Computed values

Compound; System; Theory; Remark; d(O–Si) [Å]; d(O–Mg_ads) [Å]; r(H···A) as hydrogen-bond acceptor from O–H [Å]
a-SiO2 with OH coverage of 4.1 nm⁻²; "surface O atom (bonded to Si, and to Mg of the adsorbate; accepting an H bond from O; 0.2 Å below the adsorbate-free surface's top heavy atom) beside the adsorbed product of the step O-H* + O-Mg(C5H5)* → (O)2Mg* + CpH (earlier: MgCp2 binds at O-H and loses Cp as CpH), coverage 0.69 × 10¹⁴ cm⁻²"; r2SCAN+rVV10; "one small patch, and a learned potential made the glass; the surface is metastable, as it has a lower form; the product may have lower forms"; 1.58; 1.96; 1.91